Calculated properties

HSE06 + spin-orbit coupling gives mobile holes (h⁺) in γ-palladium(II) chloride [P21/c, No. 14] a Seebeck coefficient at 900 K (doping 1e+18 per cm³) of 743 μV/K, a Seebeck coefficient at 900 K (doping 1e+19 per cm³) of 545 μV/K, a Seebeck coefficient at 900 K (doping 1e+20 per cm³) of 351 μV/K and a Seebeck coefficient at 900 K (doping 1e+21 per cm³) of 181 μV/K.
DFT-r2SCAN predicts that Ho(SeO3)F [P21/c, No. 14] (remark: 4f levels left out) has a theoretical band gap of 4.86 eV.
HSE06 + spin-orbit coupling predicts that holes in alpha-HgI2 [P42/nmc] has a highest power factor over relaxation time (300 K) of 4.0 ×10¹⁰ W/(m K² s), a highest power factor over relaxation time (600 K) of 13 ×10¹⁰ W/(m K² s) and a highest power factor over relaxation time (900 K) of 23 ×10¹⁰ W/(m K² s).
DFT-r2SCAN predicts that K2Ti4O9 (potassium tetratitanate) [C2/m, No. 12] has a volume of 13.3 Å³ per atom.
r2SCAN+U and HSE06 gives Li2MnF5 [C2/c, No. 15] a highest polar longitudinal frequency of 699 cm-1.
DFT-r2SCAN gives Fe2Se3 (iron(III) selenide) [C2/m, No. 12] (at 300 K) a lattice thermal conductivity (a) of 0.78 W/(m K), a lattice thermal conductivity (b) of 1.2 W/(m K) and a lattice thermal conductivity (c) of 0.83 W/(m K).
DFT-r2SCAN gives ordered Hf0.5Zr0.5O2 [P21/c, No. 14] a volume of 12.7 Å³ per atom.
r2SCAN+rVV10 and r2SCAN gives NH4AlF4 (ammonium tetrafluoroaluminate) [P42/mbc, No. 135] a strongest infrared line of 3288 cm-1, a strongest infrared line's intensity of 1940 km/mol, a total infrared intensity of 5161 km/mol and a highest polar longitudinal frequency of 3361 cm-1.
r2SCAN + spin-orbit coupling gives n-type carriers in ordered In0.25Al0.75P [P-43m, No. 215] a highest power factor over relaxation time (300 K) of 11 ×10¹⁰ W/(m K² s), a highest power factor over relaxation time (600 K) of 33 ×10¹⁰ W/(m K² s) and a highest power factor over relaxation time (900 K) of 65 ×10¹⁰ W/(m K² s).
PBEsol + spin-orbit coupling predicts that TaGa2Al [I-4m2, No. 119] has a superconducting temperature at other mu star (0.10) of 0.00 K and a superconducting temperature at other mu star (0.16) of 0.00 K.
DFT-r2SCAN gives ordered CdSn0.5Ge0.5P2 [I-4, No. 82] (at 600 K) a lattice thermal conductivity of 5.8 W/(m K), an isotopically pure lattice thermal conductivity of 5.9 W/(m K), a lattice thermal conductivity in 100 nm grains of 2.7 W/(m K), a lattice thermal diffusivity of 3.4 mm²/s, an isochoric heat capacity of 1.68 MJ/(m³ K) and a heat capacity weighted anharmonic linewidth percent of frequency of 1.4.
r2SCAN+rVV10 predicts that 1T-titanium ditelluride [P-3m1, No. 164] (at 600 K) (remark: metallic, and in good metals electrons carry most of the heat; by r2SCAN, their part is 8.3 W/(m K) at 300 K; the lattice part leaves out scattering by electrons, so may be too high) has a lattice thermal conductivity of 4.0 W/(m K), an isotopically pure lattice thermal conductivity of 4.0 W/(m K), a lattice thermal conductivity in 100 nm grains of 3.1 W/(m K), a lattice thermal diffusivity of 2.7 mm²/s, an isochoric heat capacity of 1.50 MJ/(m³ K) and a heat capacity weighted anharmonic linewidth percent of frequency of 3.9.
DFT-r2SCAN predicts that Ce3ZnAlS7 [P63, No. 173] (at 600 K) has a cubic forces at classical thermal displacements percent of harmonic of 25, a four phonon percent of heat carrying phonons scattering of 12 and a tunnelling percent of conductivity of 29.
DFT-r2SCAN gives ordered Ba1.5Sr0.5MgSi2O7 [Cm, No. 8] a static dielectric constant of 7.8.
DFT-r2SCAN gives PtSi3As2 [P1, No. 1] a largest shear thickness coupling k2 of 0.5 %, a largest clamped film e31f of 0.26 C/m² and a largest harvesting figure of 0.36 GPa.
HSE06 + spin-orbit coupling predicts that n-type carriers in HfZrON2 [I4mm, No. 107] has a Seebeck coefficient at 600 K (doping 1e+18 per cm³) of -563 μV/K, a Seebeck coefficient at 600 K (doping 1e+19 per cm³) of -364 μV/K, a Seebeck coefficient at 600 K (doping 1e+20 per cm³) of -169 μV/K and a Seebeck coefficient at 600 K (doping 1e+21 per cm³) of -28 μV/K.